[DFT-r2SCAN] Sr2B2O5 in P2_1/c: calculated band gap = 4.95 eV
[DFT-HSE06] Y0.25Gd0.75TaO4 in C2/c, randomly substituted solid solution: calculated band gap = 5.72 eV
[r²SCAN+rVV10] Nb3Te4 in P63/m: calculated band gap = 0.00 eV; vs lab value: band gap 0 eV (Nb3Te4 type, a metal, no gap)
[r²SCAN+rVV10] LiInCl4 in C2/m: calculated band gap = 3.71 eV
[DFT-HSE06] Ca0.246Sr0.754O in Fm-3m, random alloy: calculated band gap = 4.88 eV
[DFT-HSE06] Ba3V0.5Nb1.5O8 in R-3m, randomly substituted solid solution: calculated band gap = 5.63 eV
[r²SCAN+rVV10] Ba2IrIn intermetallic in Cm: calculated band gap = 0.00 eV
[DFT-HSE06] GdSc0.25Al0.75O3 in Pnma, randomly substituted solid solution: calculated band gap = 6.60 eV
[DFT-HSE06] LaV0.75As0.25O4 in P21/c, random alloy: calculated band gap = 5.23 eV
[DFT-r2SCAN] cementite-type Co3C: calculated band gap = 0.00 eV
[DFT-HSE06] Cu2ZnSn0.625Ge0.375S4 in Pmn2_1, randomly substituted solid solution: calculated band gap = 1.41 eV
[DFT-HSE06] In0.625Ga0.375Se in P-6m2, random alloy: calculated band gap = 1.35 eV
[DFT-HSE06] Ca0.743Ba0.257F2 in Fm-3m, randomly substituted solid solution: calculated band gap = 8.85 eV
[DFT-HSE06] LaTi0.875V0.125O3 in P2_1/c, randomly substituted solid solution: calculated band gap = 1.43 eV
[DFT-r2SCAN] AlTlGeS3 in P2_1/m: calculated band gap = 0.91 eV
[r²SCAN+rVV10] Ag2CdSiTe3S in Cm: calculated band gap = 0.72 eV
[DFT-HSE06] Zn1.8Mg0.2PN3 in Cmc21, random alloy: calculated band gap = 4.27 eV
[r²SCAN+rVV10] nickel cobalt telluride NiCoTe4 in P2/m: calculated band gap = 0.00 eV
[DFT-HSE06] YAl0.25V0.75O3 in Pnma, randomly substituted solid solution: calculated band gap = 2.54 eV
[r²SCAN+U] magnesium zinc vanadium oxide MgZn2V3O8 in C2/m: calculated band gap = 0.64 eV
[DFT-HSE06] B0.969Mo0.031P in F-43m, random alloy: calculated band gap = 0.88 eV
[DFT-HSE06] MgMo0.5W0.5O4 in P2/c, randomly substituted solid solution: calculated band gap = 4.20 eV
[DFT-HSE06] ZnSn0.875Si0.125P2 in I-42d, random alloy: calculated band gap = 1.85 eV
[r²SCAN+U+rVV10] FeH10C8O12 in P-1: calculated band gap = 2.23 eV